Computed values

With r2SCAN+rVV10, we obtain for the reaction O-H* + O-Mg(C5H5)* → (O)2Mg* + CpH (later ligand exchange; following O-H* + MgCp2 → O-Mg(C5H5)* + CpH; the grafted Mg is bonded to two O and one OH of the surface) on hydroxylated monoclinic HfO<sub>2</sub>(-111), with 2.3 terminal OH and 2.3 bridging OH per nm² (simulation box cross-sectional area: 1.31 nm2) (remark: charges from the smooth valence density) a Bader partial charge q of the Hf reaction center in the transition state of 2.64 e, a Bader partial charge q of the O reaction center in the transition state of -1.27 e, a Bader partial charge q of the H reaction center in the transition state of 0.33 e and a Bader partial charge q of the Mg reaction center in the transition state of 1.67 e.
With r2SCAN + T-matrix, we obtain for an Er<sub>Zn</sub> center in ZnInGaO<sub>4</sub> (zinc indium gallium oxide) in R3m, rhombohedral (ordered model, q = +1) (remark: not checked against measurements; the defect's scattering is probably a little low; a charged defect's resonance can depend on the cell's size; the real, disordered material conducts heat much less well) a frequency of the lowest phonon-scattering resonance, sharp or broad, determined from scattering phase shifts of 2.4 THz.
With B3LYP-D4/C-PCM, we obtain for the second intermediate in the aqueous oxidation of the Si-Si bond of Si(OH)3-Si(SiH3)(GeH3)2 (a cluster model of SiGe) by peracetic acid (3 further explicit waters, etchant at 1 mol/L, multistep oxidation; at this point: adduct) a Si–Si_LG distance (LG: leaving group) of 2.366 Å.
With PBEsol ΔSCF on HSE06 geometries, we obtain for a Zr atom (bonded to 6 O at 2.00 to 2.64 Å and 1 Al at 2.89 Å; 1.8 Å from the defect's centre; 0.3 Å into the amorphous ZrO2 from the interface) at an O vacancy (charge 0; 0.5 Å into the amorphous Al2O3 from the interface) in a stack of amorphous ZrO2 on amorphous Al2O3 (remark: atoms' shifts narrowly missed their lab check; one small model of the interface) a Zr 3d BE shift vs. the same atom without the defect of -0.63 eV, an initial-state contribution to the Zr 3d core-level shift relative to the same atom without the defect of -0.27 eV and a ΔE<sub>B</sub>^final(Zr 3d), screening term only, vs. the same atom without the defect of -0.36 eV.
Calculations on Ni(tmeda)Cl<sub>2</sub>* + AlH(CH<sub>3</sub>)<sub>2</sub>* → Ni(tmeda)Cl* + AlH(CH<sub>3</sub>)<sub>2</sub>Cl* on Al-terminated NiAl(100) (tmeda: tetramethylethylenediamine) with r2SCAN+rVV10//rev-vdW-DF2 (remark: this method puts whole depositions too far uphill; a bond is so stretched that an adsorbate may be little more than its pieces) yield a Δ<sub>r</sub>E for separately adsorbed species of -0.03 eV.
With HSE06 ΔSCF, we obtain for an O atom (bonded to 2 Si at 1.62 to 1.71 Å with an angle of 167°; 3.8 Å from the defect's centre; 0.1 Å into the amorphous SiO2 from the interface) at a Si vacancy (charge -1; spin moment 1 μB; 3.4 Å into the Si0.75Ge0.25 from the interface) in a stack of SiO<sub>2</sub> on Si<sub>0.75</sub>Ge<sub>0.25</sub>(001) biaxially strained to the Si lattice constant (remark: atoms' shifts narrowly missed their lab check; one small model of the interface; the alloy is an ordered stand-in; the mean of any spin-split line; atoms move off their sites; a bond of the stack has broken; the defect has rebonded away from its first site) an O 1s BE shift vs. the same atom without the defect of -0.81 eV.
Calculations on the F⁻-mediated oxidation of the Ge-H linkage of cluster GeH(SiH<sub>3</sub>)<sub>2</sub>-H (SiGe model) by H<sub>2</sub>O<sub>2</sub> in H2O (3 extra waters included explicitly, relative to the preassociated etchant at 1 M, single-step oxidation path) with ωB97M-V/C-PCM//B3LYP-D4 (remark: this method missed its lab check; probably too high, as this functional overestimates saddles with a long O-O bond) yield a free-energy barrier relative to infinitely separated reactants, Ge-O forms, H-O forms, Ge-H breaks, O-O breaks, H transfer, 25 °C of 169.0 kJ mol⁻¹.
Calculations on aqueous Ti-O scission with HF<sub>2</sub>⁻ as the etching species (Ti(OH)<sub>3</sub>-OTi(OH)<sub>3</sub> cluster for TiO<sub>2</sub>) (2 additional explicit water molecules, 1 M etchant, pathway in which the metal first binds the incoming group) with LC-ωPBE-D3(BJ)/SMD//B3LYP-D4 (remark: this method missed its lab check; includes the metal's uptake of water; the metal may hold too few waters; forms with a further bridge, which can be much lower, were left out) yield a Gibbs free energy of the product complex relative to the separated reactants at 25 °C of -21.9 kJ mol⁻¹.
Calculations on a Ga atom (with a share of the trapped electrons; neighbours O at 1.85, 1.88 and 1.90 Å; nearest metal Zn at 2.49 Å; 4.39 Å from the defect) at interstitial H (charge -1; as a hydroxyl; nearest metals Ga at 2.3 Å, Zn at 2.4 Å, Ga at 2.5 Å, Ga at 2.5 Å and Zn at 2.7 Å) in non-crystalline Ga-Zn oxide of metal composition Ga:Zn = 2:1 with r²SCAN (remark: not checked against measurements; a learned potential made the glass; metals trap two of the electrons; includes a lasting rearrangement of the glass; without the cell's charged background, about 0.2 eV higher per unit of positive charge; with the core hole its sign may differ) yield an initial-state gallium 1s core-electron binding energy minus its mean value in the film without defects of 0.01 eV and a Ga 1s binding energy shift in the initial-state approximation, relative to the same atom without the defect of 0.44 eV.
With optB88-vdW//rev-vdW-DF2, we obtain for the reaction SiH3CH3* → CH3* + SiH3* on Si-terminated C54-TiSi2(111) precovered with 10.3 CH3 per nm² (1.36 nm² cell) (remark: the same calculation in rev-vdW-DF2 missed its lab check on clean surfaces' barriers; the surface itself rearranges; the layer rearranges into a lower form than its reference; the layer has a lower arrangement that the search missed; counts from the reactant's rearranged layer; may include a further rebuilding of the surface; the barrier may be too low, as DFT didn't follow the whole path) a barrier height from the adsorbed reactant to the transition state of 2.99 eV.
With HSE06-D3(BJ)//r2SCAN+rVV10, we obtain for the etch step *GeBr2 + HBr(g) → *GeBr2-Br + H (on 1 O) (HBr splitting its H-Br bond; once the site has reacted with 2 HBr) on adsorbate-free rutile GeO<sub>2</sub>(110) (simulation box with 1.07 nm² in-plane area) (remark: not checked against measurements; sensitive to the slab's thickness) a ΔE<sub>ads</sub> prior to reaction (< 0 when bound) of -0.56 eV.
Calculations on CaCuSn in Imm2 (r2SCAN structure, axes a < c < b) with LAK + Boltzmann transport with a constant mean free path (remark: not checked against measurements) yield a three-axis-averaged transverse orbital Δρ/ρ(0) at Bℓ = 100 T nm (ℓ the mean free path) of 3.0 %, a three-axis-averaged transverse orbital Δρ/ρ(0) at Bℓ = 1000 T nm (ℓ the mean free path) of 90 %, an orbital magnetoresistance with field parallel to current (average of three axes, B times mean free path = 100 T nm) of 1.3 % and an orbital magnetoresistance with field parallel to current (average of three axes, B times mean free path = 1000 T nm) of 26 %.